Calculated properties

According to r²SCAN, the point defect As_Al in NiAl2O4 [No. 227] (6.25% As substitution) has a DOS within ~0.4 eV of EF of 0.011 states/eV per atom, a net spin magnetic moment per cell of 16 μB and a largest local spin magnetic moment μ_spin of 1.669 μB.

According to r²SCAN+rVV10, a neutral Te-on-Ge antisite in Ca2SnGeTe4 [P2/m] (32-atom cell, from the pure elements) has an energy of formation of 1.47 eV.

According to r²SCAN, MoNiCu2 [No. 99] has a DOS within ~0.2 eV of EF of 0.672 states/eV per atom and an average vF of 3.693 10⁵ m/s.

According to HISS, the neutral point defect In_Zn in Zn2In3 [No. 194] (periodic cell with 30 atoms) has a DOS within ~0.4 eV of EF of 0.311 states/eV per atom.